First-principles data

WMoSSe3 [P3m1], +2% biaxial strain in the (0001) plane / GFN1-xTB (tight binding) / mean atomic volume 19 A^3/atom
tetragonal TeI$_{2}$ [P4$_{2}$/mnm, #136] / DFT-LDA / mean atomic volume 44 A^3/atom